First-principles data

VZrPt2S8 [P3m1], at 1 GPa
functional: LDA
DOS near E_F (about ±0.4 eV): 0.313 states/eV per atom
DOS spin polarization near E_F: 55.34 %
maximum local spin moment: 1.250 Bohr magnetons

orthorhombic La2Au4Zn2AlGa [C222, #21], +1.8% shear strain between [100] and [010]
functional: HSE
remark: doubtful: the k-mesh, or the interpolation on it, may be too coarse
DOS near E_F (about ±0.2 eV): 0.541 states/eV per atom

monoclinic AuAsO2 [C2/m, #12]
functional: SevenNet-l3i5 (machine-learned potential)
max. Γ phonon freq. (computed cell): 703.7 cm⁻¹

rhombohedral RbGdTe2 [R-3m, #166]
functional: r²SCAN
minimum optical phonon frequency ω_min at the Γ point (imaginary modes negative): 64.03 cm⁻¹

tetragonal BaYbFe4O7 [I-4, #82]
functional: r²SCAN
remark: 4f moments left out
maximum local spin moment: 3.834 Bohr magnetons

monoclinic Sc4Pd3Au [Pm, #6]
functional: MACE-MPA-0 (machine-learned potential)
remark: without LO-TO splitting
ω_max(Γ): 216 cm⁻¹

cubic TiPtPb [F-43m, #216], on the lattice of HfPtPb
functional: LDA
shear modulus (VRH average): 42.15 GPa
E_VRH: 111.4 GPa
c11: 152.1 GPa
c12: 79.85 GPa
c44: 46.71 GPa

CsO2Cl [Cmcm], +3% biaxial strain in the (100) plane
functional: r²SCAN0
calculated E_g^dir: 5.410 eV